Simulation summary

tetragonal AgCoSrGe in No. 129
functional: r2SCAN + spin-orbit coupling
magnetic anisotropy constant: 0.34 MJ/m³
magnetic anisotropy energy: 0.18 meV per magnetic atom